crystal, space group, functional, calculated band gap with spin-orbit coupling [eV]
AsAuBa4I2, P2/m, r2SCAN+rVV10, 0.08